DFT results

ordered Mg₀.₅Hg₀.₅As₄ in P2₁ by r2SCAN -> net moment 0.00 μB/atom
Cu₁₃Al₃ intermetallic in Amm2 by r2SCAN -> ratio of the second-greatest to the greatest of the three principal plasma energies 0.92, share of sunlight that a flat surface absorbs 20 %, transmittance of daylight through a film 10 nm thick 46 %, plasmonic quality −ε1/ε2 at 633 nm 2.76, reflectance at 633 nm 84 %, contrast of the reflectance between polarisations at 633 nm 1 points
CdZnSbAs in P21/c by HSE06 -> calculated band gap 0.19 eV
3R-molybdenum disulphide in R3m by G0W0 from r2SCAN (with r2SCAN's spin-orbit coupling added) -> calculated least direct gap by G0W0 with spin-orbit coupling 2.02 eV, calculated excess of the least direct gap over the band gap by G0W0 with spin-orbit coupling 0.65 eV
trigonal barium disilicide by r2SCAN+rVV10 -> density 4.25 g/cm³, energy above competing phases 12 meV/atom, cohesive energy 4.41 eV/atom, states at Fermi level 0.28 per eV per atom; vs experiment: density = 4.26 g/cm³ (high-pressure form, EuGe2 type)
LaZn₂ intermetallic in P6₃/mmc by r2SCAN -> bulk modulus 60 GPa
Al₂BeGeN₄(111) in I-42m by r2SCAN (remark: may be polar) -> surface energy 2.96 J/m2
SmInS3 in P21/m by HSE06+D3 -> density 5.59 g/cm³, energy above competing phases 10 meV/atom; vs experiment: SmInS3 (orthorhombic, Pbam): density = 5.08 g/cm³ (directly measured density)
AgCu₂PSe₄ in Pmn2₁, temperature: 600, bands: hse06, carriers: holes, doping: 19 by AMSET without the carriers' screening of phonons (r2SCAN's bands fitted to HSE06's, with spin-orbit coupling) -> Seebeck coefficient with 10¹⁹ holes per cm³ at 600 K by AMSET 415 μV/K, peak power factor with holes at 600 K by AMSET 16.7 μW/(cm K²), peak power factor with holes at 600 K by AMSET along the best axis 21.4 μW/(cm K²), ratio of the best axis's peak power factor with holes at 600 K by AMSET to the worst axis's at that doping 1.7, peak figure of merit with holes at 600 K for an assumed lattice 0.73
LaIr3O6 in C2/m by r2SCAN -> density 9.84 g/cm³, cohesive energy 5.63 eV/atom
vanadium molybdenum nitride (V₂MoN₃) in P-6m2 by r2SCAN -> density 7.34 g/cm³, energy above competing phases 31 meV/atom, cohesive energy 5.94 eV/atom, states at Fermi level 0.41 per eV per atom
Mg3CdTe4 in P-4m2 by r2SCAN+rVV10 -> hydrostatic piezoelectric coefficient 0.0 pC/N, largest piezoelectric shear coefficient 7.6 pC/N, largest coupling of a shear thickness vibration 1.4 %
CaLiMgSbTe in P3m1 by r2SCAN -> volume 27.7 Å³/atom
LuPd₂Ag₂ intermetallic in Cmmm, spin-orbit: if heavy by the Boltzmann equation for a metal (on r2SCAN's electron-phonon coupling, with PBEsol's spin-orbit correction) -> phonon-limited resistivity at 300 K in r2SCAN, with any correction for spin-orbit coupling 6.86 μΩ cm, phonon-limited resistivity at 300 K along the best direction in r2SCAN, with any correction for spin-orbit coupling 4.68 μΩ cm, ratio of the highest to the lowest resistivity by direction in r2SCAN, with any correction for spin-orbit coupling 2.27, mean free path of electrons at 300 K in r2SCAN, with any correction for spin-orbit coupling 41.3 nm, Drude lifetime of the electrons at 300 K in r2SCAN, with any correction for spin-orbit coupling 46.5 fs, resistivity at 300 K of a square wire 8 nm wide in r2SCAN, with any correction for spin-orbit coupling 16.3 μΩ cm
Be3P2 in Pmma by r2SCAN+rVV10 -> density 2.24 g/cm³, energy above competing phases 73 meV/atom, cohesive energy 4.01 eV/atom; vs experiment: Be3P2 (cubic, Ia-3): density = 2.24 g/cm³ (298 K)
Lu2PdC3 in P4/nmm by r2SCAN -> net moment 0.00 μB/atom
TlCu4TeSe2 in P4/mmm by r2SCAN -> volume 20.4 Å³/atom
zinc palladium selenide (ZnPd₃Se₄) in P-43n, (221) facet by r2SCAN -> surface energy 0.83 J/m2
Ni2AlSi in Fm-3m by linear response in r2SCAN -> electron-phonon coupling λ 0.38
ZnAl2Te4 in I-42m, (001) surface by r2SCAN -> surface energy 0.36 J/m2
D03 Fe3Be in Fm-3m by r2SCAN -> energy of formation 0.01 eV/atom
TlBa2NbO6 in R-3 by HSE06 -> net moment 0.00 μB/atom
rubidium iridium niobium oxide (RbIrNbO₆) in Cm by r2SCAN -> net moment 0.00 μB/atom
AlN (aluminum nitride) in Pmn2₁ by r2SCAN -> energy of formation -1.60 eV/atom; vs experiment: AlN (hexagonal, P63mc): formation enthalpy = -318 kJ/mol (298.15 K)
AsN₃Zn₂ in Cmc2₁ by r2SCAN+rVV10 -> bulk modulus 174 GPa
BaPt3Zn2 in Cmmm, (041) surface by r2SCAN+rVV10 -> surface energy 1.30 J/m2
Nb12SnGe3 in R-3c, (10-11) surface by r2SCAN -> surface energy 2.06 J/m2
Sr2MnTe6 in Amm2 by r2SCAN+rVV10 -> energy of formation -0.96 eV/atom
B₈Be₄O₂₆Ti₅ in I-4 by r2SCAN+U -> density 3.65 g/cm³, energy above competing phases 66 meV/atom
potassium titanium arsenide (KTiAs) in P4/nmm by r2SCAN -> net moment 0.00 μB/atom
sodium platinum hydride (Na₂PtH₄) in I4/mmm by HSE06 -> calculated band gap 3.21 eV
LaIr2 in Fd-3m by Meep, on r2SCAN -> contrast of the mask's dense lines 92.8 %, mask's difference in best focus between two pitches 9.9 nm